Simulation summary

crystal  space group  theory  average volume per atom [Å³/atom]
Ba2CaAlGaP4  Cm  HSE  25.0
LaCr2SiGeC  P4mm  GGA-PBEsol  14.4
Zr4C2TeSe  P-6m2  MACE-MPA-0 (machine-learned potential)  17.4
La2Co2BC3  P1  GGA-PBEsol  13.5
Ti4Ag5Au  Amm2  r²SCAN  17.2
AgAu5Cu  Imm2  r²SCAN  16.7
Ti4AuIn3  P4/mmm  GGA-PBEsol  17.9
LaBiTe  Pnma  PET-OMAD-S (machine-learned potential)  32.0
Ti2TaAl3  Cmmm  r2SCAN+SOC  16.1
ordered Sr0.75Ca0.25Ag2  C2  r²SCAN  24.9
Cr2ZnC  R-3m  GGA-PBEsol  10.8
LaSbO4  I41/a  r²SCAN  14.3